Computed values

r2SCAN+rVV10 gives the Sr-Pd-Bi compound SrPdBi₃ (Pmn2₁) a mean Bader charge (Sr) of 1.40 e, a mean Bader charge (Pd) of -0.66 e and a mean Bader charge (Bi) of -0.25 e.
r2SCAN gives the Ca-Zn-In compound Ca₃Zn₈In₃ (Immm) a mean Bader charge (Ca) of 1.38 e, a mean Bader charge (Zn) of -0.40 e and a mean Bader charge (In) of -0.31 e.
r2SCAN predicts that the Ca-Pt-Al-Sn compound Ca₂Pt₂Al₃Sn (Cm) has a mean Bader charge (Ca) of 1.38 e, a mean Bader charge (Pt) of -3.22 e, a mean Bader charge (Al) of 1.29 e and a mean Bader charge (Sn) of -0.21 e.
r2SCAN predicts that K₃ReH₈ (potassium rhenium hydride) (I-42m) has a mean Bader charge (K) of 0.81 e, a mean Bader charge (Re) of 1.00 e and a mean Bader charge (H) of -0.43 e.
r2SCAN+U gives La₂CoRuO₈ (lanthanum cobalt ruthenium oxide) (P-1) a mean Bader charge (La) of 2.22 e, a mean Bader charge (Co) of 1.44 e, a mean Bader charge (Ru) of 2.32 e and a mean Bader charge (O) of -1.03 e.
r2SCAN+rVV10 gives orthorhombic silver indium selenide a mean Bader charge (Ag) of 0.33 e, a mean Bader charge (In) of 1.15 e and a mean Bader charge (Se) of -0.74 e.
r2SCAN gives the Sc-Mg compound ScMg₅ (P4/mmm) a mean Bader charge (Sc) of 0.72 e and a mean Bader charge (Mg) of -0.14 e.
r2SCAN predicts that the Hf-Cr-Co compound Hf₂Cr₃Co (C2/m) has a mean Bader charge (Hf) of 1.19 e, a mean Bader charge (Cr) of -0.36 e and a mean Bader charge (Co) of -1.31 e.
r2SCAN+rVV10 gives C₁₆H₁₆N₂O (P-1) a mean Bader charge (C) of 0.10 e, a mean Bader charge (H) of 0.06 e, a mean Bader charge (O) of -0.63 e and a mean Bader charge (N) of -0.93 e.
r2SCAN predicts that Ca₂UH₈ (calcium uranium hydride) (Immm) has a mean Bader charge (Ca) of 1.49 e, a mean Bader charge (U) of 2.00 e and a mean Bader charge (H) of -0.62 e.
r2SCAN predicts that the V-Mo compound V₁₅Mo (Cmmm) has a mean Bader charge (V) of 0.08 e and a mean Bader charge (Mo) of -1.14 e.
r2SCAN predicts that the La-Ni-In compound LaNi₅In₇ (Imm2) has a mean Bader charge (La) of 1.36 e, a mean Bader charge (Ni) of -0.37 e and a mean Bader charge (In) of 0.07 e.
r2SCAN gives Ti₃GeC (Cmcm) a mean Bader charge (Ti) of 1.30 e, a mean Bader charge (Ge) of -1.74 e and a mean Bader charge (C) of -2.16 e.
r2SCAN predicts that V4Mn3Ga (Pmmm) has a mean Bader charge (V) of 0.62 e, a mean Bader charge (Mn) of -0.53 e and a mean Bader charge (Ga) of -0.89 e.
r2SCAN+rVV10 predicts that C₁₈H₁₄Cl₂PdS₂ (P-1) has a mean Bader charge (Pd) of 0.52 e, a mean Bader charge (C) of -0.05 e, a mean Bader charge (H) of 0.08 e, a mean Bader charge (S) of 0.23 e and a mean Bader charge (Cl) of -0.56 e.
r2SCAN predicts that Ca₂GeN₂ (P4₂/mbc) has a mean Bader charge (Ca) of 1.46 e, a mean Bader charge (Ge) of 0.66 e and a mean Bader charge (N) of -1.79 e.
r2SCAN gives NH4Zr2(PO4)3 (R3c) a mean Bader charge (N) of -1.12 e, a mean Bader charge (H) of 0.50 e, a mean Bader charge (Zr) of 2.83 e, a mean Bader charge (P) of 3.91 e and a mean Bader charge (O) of -1.52 e.
r2SCAN gives La2MoO6 (C2/c) a mean Bader charge (La) of 2.20 e, a mean Bader charge (Mo) of 2.78 e and a mean Bader charge (O) of -1.20 e.
r2SCAN gives the La-Rh-Pd-Sn compound La₂RhPd₃Sn₄ (P-4m2) a mean Bader charge (La) of 1.61 e, a mean Bader charge (Rh) of -0.88 e, a mean Bader charge (Pd) of -0.96 e and a mean Bader charge (Sn) of 0.14 e.
r2SCAN gives La2Au3Zn4In (P-4m2) a mean Bader charge (La) of 1.63 e, a mean Bader charge (Au) of -1.20 e, a mean Bader charge (Zn) of 0.08 e and a mean Bader charge (In) of 0.00 e.
r2SCAN+rVV10 gives RbNaIn₂Br₈ (rubidium sodium indium bromide) (I-4m2) a mean Bader charge (Rb) of 0.85 e, a mean Bader charge (Na) of 0.91 e, a mean Bader charge (In) of 1.47 e and a mean Bader charge (Br) of -0.59 e.
r2SCAN predicts that the La-Pd-Ag-Zn compound La₂Pd₃AgZn₄ (P-4m2) has a mean Bader charge (La) of 1.58 e, a mean Bader charge (Pd) of -0.96 e, a mean Bader charge (Ag) of -0.45 e and a mean Bader charge (Zn) of 0.04 e.
r2SCAN+rVV10 gives C₇H₁₃Cl₂N₃OPt (P-1) a mean Bader charge (N) of -1.13 e, a mean Bader charge (H) of 0.29 e, a mean Bader charge (Pt) of 0.73 e, a mean Bader charge (C) of 0.22 e, a mean Bader charge (O) of -1.24 e and a mean Bader charge (Cl) of -0.68 e.
r2SCAN+rVV10 gives C₁₅H₁₀BrFO₃S (P-1) a mean Bader charge (C) of 0.07 e, a mean Bader charge (H) of 0.09 e, a mean Bader charge (O) of -1.30 e, a mean Bader charge (S) of 2.70 e, a mean Bader charge (Br) of -0.09 e and a mean Bader charge (F) of -0.69 e.
r2SCAN predicts that U₂PtCu₃Si₄ (uranium platinum copper silicide) (P-4m2) has a mean Bader charge (U) of 1.54 e, a mean Bader charge (Pt) of -1.57 e, a mean Bader charge (Cu) of -0.19 e and a mean Bader charge (Si) of -0.23 e.
r2SCAN gives the Sc-Hf-Ni compound ScHf₃Ni₁₂ (P4/mmm) a mean Bader charge (Sc) of 1.51 e, a mean Bader charge (Hf) of 1.59 e and a mean Bader charge (Ni) of -0.52 e.
r2SCAN gives TiCo3H (Pm-3m) a mean Bader charge (Ti) of 1.42 e, a mean Bader charge (Co) of -0.39 e and a mean Bader charge (H) of -0.26 e.
r2SCAN predicts that Rb₂Hg₂TeO₆ (C2/m) has a mean Bader charge (Rb) of 0.87 e, a mean Bader charge (Hg) of 1.02 e, a mean Bader charge (Te) of 3.31 e and a mean Bader charge (O) of -1.18 e.
r2SCAN predicts that the Sr-La-Rh-Sn compound Sr₂LaRh₄Sn₃ (P-4m2) has a mean Bader charge (Sr) of 1.41 e, a mean Bader charge (La) of 1.23 e, a mean Bader charge (Rh) of -1.02 e and a mean Bader charge (Sn) of 0.01 e.
r2SCAN gives the Rh-Zn-In compound Rh₆ZnIn₅ (Cmmm) a mean Bader charge (Rh) of -0.66 e, a mean Bader charge (Zn) of 0.47 e and a mean Bader charge (In) of 0.70 e.
r2SCAN gives Li₃Mg₂OsO₆ (lithium magnesium osmium oxide) (C2/m) a mean Bader charge (Li) of 0.91 e, a mean Bader charge (Mg) of 1.75 e, a mean Bader charge (Os) of 2.24 e and a mean Bader charge (O) of -1.41 e.
r2SCAN gives the Ba-Ir-Pt-Au compound Ba₈IrPtAu₂ (P2/m) a mean Bader charge (Ba) of 0.93 e, a mean Bader charge (Ir) of -2.16 e, a mean Bader charge (Pt) of -1.91 e and a mean Bader charge (Au) of -1.67 e.